We ran DFT-HSE06 on oxygen vacancy (V_O) close to the interface between amorphous La$_2$O$_3$ and amorphous SiO$_2$ (4.6 Å into the amorphous SiO2 from interface 2, at a site bonded to 2 Si) (remark: one site in one model; the defect moves or rebonds away from this site; not converged with the cell's size; an unsure charge correction; this method missed its lab check) and found that its ε(+2/0) − E$_{VBM}$, a-La$_2$O$_3$ is 3.50 eV, its (+2/0) charge transition level below the CBM of amorphous La$_2$O$_3$ is 1.23 eV, its ε(+2/0) − E$_{VBM}$, a-SiO$_2$ is 5.71 eV and its (+2/0) charge transition level below the CBM of amorphous SiO$_2$ is 1.77 eV.
When oxygen vacancy (V_O) close to the interface between amorphous La$_2$O$_3$ and amorphous HfO$_2$ (4.9 Å into the amorphous La2O3 from interface 1, at a site bonded to 4 La) is calculated with DFT-HSE06 (remark: one site in one model; the glass itself may hold the carrier; not converged with the cell's size; this method missed its lab check), the ε(+1/0) − E$_{VBM}$, a-La$_2$O$_3$ is 3.72 eV, the (+1/0) charge transition level below the CBM of amorphous La$_2$O$_3$ is 1.01 eV, the ε(+1/0) − E$_{VBM}$, a-HfO$_2$ is 4.43 eV and the (+1/0) charge transition level below the CBM of amorphous HfO$_2$ is 1.13 eV.